DFT results

According to r2SCAN, Si at the (10-13)[1-210] symmetric tilt grain boundary of hcp Ru (replacing ruthenium 3.6 Å from the grain-boundary plane, one solute atom for every 0.67 nm²) (remark: this method missed its lab check) has an energy of the segregated solute minus that of the solute on a substitutional site in bulk Ru of 0.03 eV.